Calculated properties

When an ordered monolayer of the phosphonic acid C12H24F3O3P (R-PO(OH)2 → RPO3H* + H*, R = 12,12,12-trifluorododecyl, H* on a surface anion) on pristine (101̄0) surface of wurtzite ZnO (2.39 × 10¹⁴ molecules/cm², 2 per cell) is calculated with r²SCAN+rVV10 on rev-vdW-DF2 geometries (remark: this kind of calculation missed its lab check; such changes were mostly too negative; protons moved, so the layer isn't quite the equation's product), the change in work function on coating (the step in the vacuum level, with no band bending) is 0.99 eV. When Al_Ga-Ca_Ga in beta-Ga₂O₃ (charge 0, spin 1/2, on the Ga site with 6 O at a mean 2.00 Å and the Ga site with 6 O at a mean 2.00 Å, about C1 symmetry, nucleus: Ca with 6 O at 2.14 to 2.32 Å, part of the defect, 2.32 Å from the atom with the most spin) is calculated with HSE, the quadrupole coupling eQVzz/h of ⁴³Ca is -4.33 MHz, the field-gradient asymmetry η is 0.36, the net spin on the atom (in its Voronoi cell) is -0.002 electrons, the net s spin on the atom (in its PAW sphere) is -0.001 electrons and the net d spin on the atom (in its PAW sphere) is -0.002 electrons. We ran HSE on B_Si-C_Si in beta-Si₃N₄ (M_tot = 2 μ_B at q = +1, M_tot = 1 μ_B at q = 0, metastable state at q = +1) (remark: such energies were too low in their lab check) and found that its vertical emission energy if radiative (electron capture at charge +1) is 4.43 eV and its vertical photoionization energy (hole release from charge +1) is 1.34 eV. We ran optB88-vdW//rev-vdW-DF2 on hydrogen loss from adsorbed CH₃CHCH₂N(CH₃)CH₃ (CH₃CHCH₂N(CH₃)CH₃* → CH₃CHCHN(CH₃)CH₃* + H*) on the Ni/Si-terminated NiSi(010) slab with bulk axes b < a < c (remark: not checked against measurements) and found that its reaction energy (each species adsorbed separately) is 0.21 eV. We ran B3LYP-D4/C-PCM on the second intermediate in the aqueous cleavage of the Si-O bond of SiF3-OSiH3 (a cluster model of SiO2) by water (6 further explicit waters, in pure water, associative path; at this point: adduct) and found that its Si-O distance (bond to the leaving group) is 1.669 Å. When a Zn atom (bonded to 4 O; 3.45 Å from the defect) at an O vacancy (charge +2; the missing O was bonded to 4 Zn; nearest metals Zn at 1.9 Å, Zn at 1.9 Å, Zn at 2.1 Å, Zn at 2.3 Å and Zn at 3.4 Å) in amorphous ternary oxide containing indium and zinc in a mole ratio of 1 to 5 is calculated with r²SCAN (remark: not checked against measurements; a learned potential made the glass; includes a lasting rearrangement of the glass; without the cell's charged background, about 0.2 eV higher per unit of positive charge; with the core hole its sign may differ), the initial-state Zn 1s binding-energy shift (relative to its element's mean in the defect-free film) is -0.04 eV and the initial-state Zn 1s binding-energy shift (relative to the same atom without the defect) is -0.09 eV. When an F atom (in CF2; bonded to C; one of 2 alike) of reacted CF2 (inserted into a surface Si-N bond) on amorphous Si₂N₂O surface with NH₂, OH and NH densities of 1.7, 3.4 and 3.4 nm⁻², respectively (adsorbate coverage of 0.85 per nm²) is calculated with r²SCAN on r²SCAN+rVV10 geometries (remark: one small patch, and a learned potential made the glass; the surface is metastable, as it has a lower form; other products may be lower), the Bader charge of F (ground state) is -0.68 e, the Bader charge of F (with the core hole, counting its charge) is 0.04 e, the adsorbate's gain of Bader electrons with the core hole (which overstates the charge transfer) is 0.39 and the range of the initial-state F 1s shifts over the like atoms (highest less lowest) is 0.11 eV. We ran HSE on interstitial Ar in InAl3P4 (P-43m) (an ordered alloy, with the pure elements as reservoirs) (remark: a lower state may be missing; not checked against measurements) and found that its formation energy with Fermi level in mid gap is 5.13 eV, its most stable charge with Fermi level in mid gap is 0.00 e, its formation energy with Fermi level at valence band top (charge +2) is 3.66 eV and its formation energy with Fermi level at valence band top (charge 0) is 5.13 eV. We ran r²SCAN on cleavage fracture on (101̄1) planes in Hf (P6₃/mmc, No. 194) (cleaved between atomic layers spaced 2.02 Å apart) (remark: r2SCAN probably overstates the clean faces' magnetism) and found that its largest atomic magnetic moment (at a rigid opening of 0.8 Å) is 0.24 μB, its largest atomic magnetic moment (at a rigid opening of 1.05 Å) is 0.24 μB, its largest atomic magnetic moment (at a rigid opening of 3.6 Å) is 0.14 μB and its largest atomic magnetic moment (rigidly separated, far apart) is 0.24 μB. When V_O–H complex near the a-Al₂O₃/a-SiO₂ interface (1.7 Å into the a-SiO₂ from interface 1) is calculated with r²SCAN (remark: one site in one model; this method missed its lab check), the Si-H bond length (charge state +1) is 1.453 Å, the harmonic Si-H stretch wavenumber (charge state +1) is 2383 cm-1, the anharmonic Si-H stretch wavenumber (charge state +1) is 2319 cm-1, the harmonic Si-D stretch wavenumber (charge state +1) is 1715 cm-1 and the anharmonic Si-D stretch wavenumber (charge state +1) is 1681 cm-1. We ran rev-vdW-DF2//r²SCAN+rVV10 on the reaction Te (adatom) + P (top layer) → Te (top layer) + P (adatom) (an adatom's exchange into the top layer) on adsorbate-free GaP(110) (1.25 nm² surface cell) (remark: not checked against measurements) and found that its activation barrier (largest rise from a minimum to a saddle) is 0.92 eV and its reverse barrier (largest rise from a minimum to a saddle) is 0.47 eV. When In₂O₃ (Ia-3) doped with antimony to 4.8×10²⁰ cm⁻³ (1.56% of the indium sites) (charge-neutral periodic doping, site bonded to 6 oxygen atoms, cell fixed to the undoped r2SCAN lattice, no spin-orbit interaction) is calculated with TASK on r²SCAN geometries (remark: the same calculation in HSE06 missed its lab check), the rise of the absorption edge (undoped host with as many electrons in rigid bands) is 1.128 eV, the optical effective mass (undoped host with as many electrons in rigid bands) is 0.397 m_e and the unscreened plasma energy (undoped host with as many electrons in rigid bands) is 1.82 eV. We ran rev-vdW-DF2 on the band of the rock of SH2 bonded to Zn (mixed with the wag of SH2 bonded to Zn; the higher in wavenumber of 2 such; one mode per cell) at the reacting site before the step S-H* + HfCl4 → S-HfCl3* + HCl on zinc-blende ZnS(110), with one H2S for each top Zn, a third of them split into SH and H (1.2 nm² cell) and found that its harmonic wavenumber is 658 cm-1. We ran rev-vdW-DF2 on CHCCHCO on Rh(100) and found that its shortest bond from adsorbate C to surface Rh is 1.99 Å, its C-H bond length within the adsorbate is 1.10 Å, its longest C-C bond length within the adsorbate is 1.50 Å and its C-O bond length within the adsorbate is 1.23 Å. We ran HSE on the point defect Cr_Hf in HfZrO₄ (Pc, No. 7) (polar orthorhombic phase, Hf and Zr in alternate (001) planes, charge +1, spin 1/2, about C1 symmetry, nucleus: Hf with 7 O at 2.09 to 2.26 Å, 3.55 Å from the atom with the most spin) (remark: may be spin-contaminated) and found that its net spin on the atom (in its Voronoi cell) is 0.003 electrons and its net d spin on the atom (in its PAW sphere) is 0.003 electrons. We ran r²SCAN molecular dynamics on the recoil ejection of N from the surface of initially bare cubic TaN(100), then modified (N replaced by O: 5.2 per nm²) (0.77 nm² slab at 0 K, N launched at 11.41 eV along the outward normal from 2.38 Å below the top atom, 4 bonds to substrate Ta, single run) and found that its rise of the N (at 4.39 fs) is 0.54 Å, its rise of the N (at 9.15 fs) is 1.06 Å, its rise of the N (at 14.41 fs) is 1.56 Å, its rise of the N (at 20.74 fs) is 2.02 Å, its rise of the N (at 30.18 fs) is 2.53 Å and its rise of the N (at 42.77 fs) is 3.06 Å. We ran PBEsol on r²SCAN geometries on Na diffusion via vacancies in NbB₂ (P6/mmm, No. 191) (replacing niobium, with a niobium-site vacancy as its partner) (remark: not checked against measurements) and found that its solute-vacancy binding energy (positive if they attract) is 0.02 eV. We ran PBEsol on r²SCAN+rVV10 geometries on perovskite BaTiO3 with 1 In for Ti and 1 Ta for Ti in 8 formula units (lowest arrangement found, stress-free, space group Cm, pseudocubic axes a ≤ b ≤ c) (remark: this method missed its lab check) and found that its optical permittivity along a is 5.59, its optical permittivity along b is 5.59 and its optical permittivity along c is 5.35. We ran HSE on the point defect Hg_Sn in rutile SnO₂ (P4₂/mnm, No. 136) (charge -1, spin 1/2, about C2h symmetry, nucleus: Sn with 6 O at 2.05 to 2.07 Å, 6.73 Å from the atom with the most spin, mean of 2 alike) (remark: the isotropic part lacks core polarization) and found that its isotropic ¹¹⁹Sn hyperfine coupling a is -13.3 MHz and its axial ¹¹⁹Sn hyperfine coupling b (A∥ = a + 2b) is -2.51 MHz. We ran LAK on r²SCAN geometries on an O atom (bonded to 1 In and 2 Ga; 3.43 Å from the defect) at an O vacancy (charge +2; the missing O was bonded to 1 In and 2 Ga; nearest metals Ga at 1.7 Å, Ga at 1.8 Å, In at 2.1 Å, Ga at 2.9 Å and Ga at 3.2 Å) in amorphous ternary oxide containing indium and gallium in a mole ratio of 1 to 1 (remark: such values missed their lab check; a learned potential made the glass; includes a lasting rearrangement of the glass) and found that its quadrupole coupling C_Q of ¹⁷O is 5.62 MHz. When F_O-Ti_Hf in hafnon (HfSiO₄) (charge 0, spin 1/2, about Cs symmetry, nucleus: F with 1 Si at 1.65 Å and 1 Hf at 2.23 Å, part of the defect, 2.77 Å from the atom with the most spin) is calculated with PBEsol on HSE06 geometries (remark: in a test radical the isotropic part was over 25% off the all-electron value), the isotropic ¹⁹F hyperfine coupling a is 165 MHz and the axial ¹⁹F hyperfine coupling b (A∥ = a + 2b) is 15.2 MHz. We ran r²SCAN+rVV10 on rescaled r²SCAN geometries on one P atom captured by the Si monovacancy in ZrSi₂ (Cmcm, No. 63) (energetically preferred Si site, 2 Si and 6 Zr in the coordination shell of P) (remark: not checked against measurements) and found that its binding energy of interstitial P to the vacancy (positive if they attract, without zero-point energy) is 4.01 eV and its binding energy of interstitial P to the vacancy (positive if they attract, with zero-point energy from r2SCAN) is 4.01 eV. We ran LAK with a full core hole on r²SCAN geometries on an O atom (neighbours Ga at 1.84 Å (which has 4 O), In at 2.08 Å (6 O), In at 2.17 Å (6 O)) in amorphous 2:1:3 indium-gallium-zinc oxide (quenched, defect-free, sample ID 6, 1 eV broadening applied, energy calibrant: measured ZnO peak) (remark: such values missed their lab check; a learned potential made the glass) and found that its onset of the O K-edge absorption (where the cross-section reaches 0.25 Mb) is 532.02 eV, its centroid of the O K-edge absorption (over 528 to 548 eV) is 538.58 eV, its peak energy of the O K-edge absorption (1st of 3 peaks) is 534.1 eV, its peak energy of the O K-edge absorption (2nd of 3 peaks) is 538.0 eV and its peak energy of the O K-edge absorption (3rd of 3 peaks) is 543.0 eV. We ran HISS on As on Ga's site near the interface of HfO2 on GaAs(110) (1.1 Å into the GaAs from interface 2, the lower (110) face of GaAs against HfO2, at a site bonded to 3 As + 1 O, Fermi level at the VBM of GaAs, against grey As and α-Ga) (remark: one site in one model; includes a wider rearrangement of the stack; the defect moves or rebonds away from this site; not converged with the cell's size; a hybrid's energy for a metal is a doubtful reference; not checked against measurements) and found that its formation energy (charge -2) is 4.62 eV, its formation energy (charge -3) is 6.25 eV and its formation energy (charge -4) is 7.92 eV.